Simulation summary

LAK run on TiN(001)/a-Ta₂O₅/TiN(001) stack with 5.2 excess O nm⁻² and an interstitial N, 0.8 Å from the outermost atomic plane of the electrode at interface 1, 8.6×10¹³ cm⁻² (remark: one site in one model; another form of the defect shifts it differently; only its sign was checked against measurements) finished: shift of the electron barrier (positive if the effective work function rises) = 0.01 eV
LAK run on Y_Al in the Ru(0001)/a-Al₂O₃/Ru(0001) stack, 2.4 Å from the outermost atomic plane of the electrode at interface 1, coordinated by 3 O and 2 Ru, 10.5×10¹³ cm⁻² (remark: one site in one model; only its sign was checked against measurements) finished: shift of the electron barrier (positive if the effective work function rises) = -0.04 eV
r2SCAN run on interstitial F in a stack of monoclinic HfO₂(010) between TiN(001) electrodes with 3.7 extra O per nm², located in the electrode at a distance of 2.3 Å from interface #1, areal concentration 9.4×10¹³ cm⁻² (remark: one site in one model; the defect moves or rebonds away from this site; another form of the defect shifts it differently; only its sign was checked against measurements) finished: shift of the electron barrier (positive if the effective work function rises) = -0.25 eV